- Ta2PdNi3Al2 (space group P3m1): EAM (force field) bulk elastic modulus 116 GPa
- BaSrCdLaTe4 (space group P2/m): GGA-PBEsol bulk elastic modulus 38 GPa
- MnFeZn<sub>4</sub> (space group Immm, orthorhombic): MACE-MPA-0 (machine-learned potential) bulk elastic modulus 94 GPa
- LaTlInSbSe<sub>4</sub> (space group P2/m, monoclinic): PET-MAD-S 1.6 (machine-learned potential) bulk elastic modulus 38 GPa